Calculated properties

PbSnCuSe₃ (#11) | r²SCAN | mean Pb-site bond distance (CN = 10): 3.342 Å
Mg₄Mo₃WN₈ (#44), (001) biaxial strain, ε = -3% | GW (G0W0 from r²SCAN) | theoretical VBM–CBM gap: 1.17 eV